First-principles data

hexagonal Li3P, +1% equibiaxial strain in (11-20), other strain components zero by MACE-MPA-0+D3(BJ) (machine-learned potential) -> lowest zone-centre optic mode frequency (negative when imaginary) 129.8 cm⁻¹
hexagonal C2VW [P-6m2] by SevenNet-l3i5 (machine-learned potential) -> lowest zone-centre optic mode frequency (negative when imaginary) 100.5 cm⁻¹
trigonal ordered Cd0.5Hg0.5S [P3m1], +1.5% isotropic strain within the (0001) plane by PBEsol -> lowest zone-centre optic mode frequency (negative when imaginary) 32.39 cm⁻¹
tetragonal AlCu3 [P4/mmm], ε_[001] = -3%, uniaxial by EAM (force field) -> lowest zone-centre optic mode frequency (negative when imaginary) 163.8 cm⁻¹
orthorhombic MoO9Te2 [Cmmm] by MACE-MPA-0 (machine-learned potential) -> lowest zone-centre optic mode frequency (negative when imaginary) -265.6 cm⁻¹
Pb3HfTi2O9 [Cmm2] by SevenNet-0 (machine-learned potential) -> lowest zone-centre optic mode frequency (negative when imaginary) 40.72 cm⁻¹
orthorhombic Hg2MgSTe2 [Imm2] by LDA (remark: doubtful: the pseudopotential, basis or grid may have caused an error) -> lowest zone-centre optic mode frequency (negative when imaginary) 10.04 cm⁻¹
tetragonal O6Pb2SnZr [P4/mmm] by SevenNet-0 (machine-learned potential) -> lowest zone-centre optic mode frequency (negative when imaginary) -161.2 cm⁻¹
trigonal AlGa2InTe4 [P3m1] by PET-OMat-S+D3(BJ) (machine-learned potential) -> lowest zone-centre optic mode frequency (negative when imaginary) 11.48 cm⁻¹
tetragonal Al2MgO6Zr [P4/mmm] by SCAN -> lowest zone-centre optic mode frequency (negative when imaginary) -243.7 cm⁻¹
tetragonal AlBiHgTe4 [I-4] by PET-OMAD-S (machine-learned potential) -> lowest zone-centre optic mode frequency (negative when imaginary) 28.84 cm⁻¹
Heusler Co2GeMo by PET-OMat-S (machine-learned potential) -> lowest zone-centre optic mode frequency (negative when imaginary) 102.9 cm⁻¹
trigonal MgN2Sn [P3m1] by revPBE -> lowest zone-centre optic mode frequency (negative when imaginary) 130.3 cm⁻¹
trigonal ordered HgS0.875Se0.125 [P3m1] by MACE-MPA-0 (machine-learned potential) -> lowest zone-centre optic mode frequency (negative when imaginary) 13.35 cm⁻¹
InAlSb2 [R3m], +4.5% shear strain between [11-20] and [0001] by PBE+D3 -> lowest zone-centre optic mode frequency (negative when imaginary) 38.96 cm⁻¹
tetragonal TaTe4 [P4/mcc] by PET-OMAD-S (machine-learned potential) -> lowest zone-centre optic mode frequency (negative when imaginary) 66.31 cm⁻¹
Sc4GaN5 [C2/m] by PET-OMat-S (machine-learned potential) -> lowest zone-centre optic mode frequency (negative when imaginary) 100.8 cm⁻¹
tetragonal ordered InP0.5As0.5 [P-4m2], at a pressure of 2 GPa by LDA -> lowest zone-centre optic mode frequency (negative when imaginary) 52.74 cm⁻¹
orthorhombic O3W [Cmcm], ε_[100] = -1%, uniaxial by MACE-MPA-0 (machine-learned potential) -> lowest zone-centre optic mode frequency (negative when imaginary) -66.16 cm⁻¹
Se2W, ultrathin sheet by PET-OMAD-S (machine-learned potential) -> lowest zone-centre optic mode frequency (negative when imaginary) 168.2 cm⁻¹
AlBP2 [P-6m2] by PBE+D3(BJ) -> lowest zone-centre optic mode frequency (negative when imaginary) -244.7 cm⁻¹
monoclinic InSe [C2/m], at a pressure of 1.5 GPa by PET-OMat-S+D3(BJ) (machine-learned potential) (remark: doubtful) -> lowest zone-centre optic mode frequency (negative when imaginary) 19.18 cm⁻¹
Sb2Te3 [R-3m], -1.5% biaxial strain in the (0001) plane by LDA -> lowest zone-centre optic mode frequency (negative when imaginary) 52.38 cm⁻¹
trigonal Mo2W [P-3m1] by PBEsol -> lowest zone-centre optic mode frequency (negative when imaginary) 178.1 cm⁻¹